Calculated properties

| formula | space group | system | functional | remark | result |
|---|---|---|---|---|---|
| gas-phase ligand exchange between MoO2Cl2 and SiH2I2 to form MoO2ClI and SiH2ClI | - | - | ωB97X-D3(BJ) | - | ΔS_rxn at 298 K and 1 bar 11.8 J/(mol K); ZPE correction to ΔH_rxn 0.5 kJ mol⁻¹ |
| clean HfSi(010) surface (FeB-type structure) | - | primitive surface cell | PBEsol with spin–orbit coupling + Boltzmann transport | the same calculation in r2SCAN missed its lab check on pure metals | complement of the specularity parameter, 1 - p (0 for specular scattering) 0.252; direction-averaged (ρ − ρ_bulk)·d per surface of a thick film 20.97 μΩ cm nm; thickness-normalized surface resistivity contribution, Δρ·t per surface, thick film, [001] current direction 25.46 μΩ cm nm; thickness-normalized surface resistivity contribution, Δρ·t per surface, thick film, [100] current direction 16.66 μΩ cm nm; drift-momentum loss fraction 1 − p on electron scattering, as calculated before relaxation (specular = 0) 0.256; (ρ − ρ_bulk)·d per surface of a thick film in the fully diffuse limit 83.10 μΩ cm nm |
| Al substituting for one Si atom 2.1 Å beneath the Ru/Si-terminated (110) surface of CsCl-type RuSi | - | - | BEEF-vdW on rescaled rev-vdW-DF2 geometries | the same calculation in rev-vdW-DF2 missed its lab check on pure metals | reaction energy ΔE for host + Al(s) → Al-substituted host + Si(s) -0.38 eV; seg. energy (ref. like site at depth 4.2 Å, negative favors this site) 0.11 eV |
| chlorine incorporated in place of oxygen in an amorphous oxide of In, Ga and Zn in the atomic ratio 1:3:6 | - | at an O site originally bonded to Ga at 1.82 Å, Zn at 1.87 Å, Zn at 1.94 Å | hybrid DFT (HSE06) | a learned potential made the glass; not checked against measurements; one site in one model; the ion has left its site, so it's more like an interstitial near a neutral vacancy | (+1/−1) thermodynamic transition level below the conduction band edge -0.05 eV |
| gaseous Al(tBu)⁺ | - | doublet, cation of: (tert-butyl)aluminium | ωB97X-D3(BJ) | - | distance from central Al to ligand C 2.180 Å |
| GaSb | F-43m | antiphase boundary on (112), mean of two inequivalent boundaries | HSE06 on r2SCAN geometries | not checked against measurements; the two boundaries charge each other, so it depends on their spacing | fault energy per unit area 326 mJ/m² |
| InAs | F-43m | cleavage on the (110) plane, cut between atomic planes 2.16 Å apart, with In and As outermost on both sides | PBEsol on rescaled r2SCAN geometries | not checked against measurements | relaxed cleavage energy (sum over both faces, 1×1 cell) 1.097 J/m^2; rigid W_sep (both faces together, unrelaxed) 1.885 J/m^2; critical stress σc for rigid cleavage, estimated at the r²SCAN peak-stress opening 12.1 GPa |
| EtOH adsorbed on hydroxylated monoclinic HfO2(-111), with 2.3 terminal OH, 2.3 bridging OH and 2.3 H2O per nm² | - | coverage 0.76 per nm², intact | r2SCAN+rVV10 | - | net Bader charge of the adsorbate 0.04 e; vacuum-level change caused by the adsorbate -0.49 eV |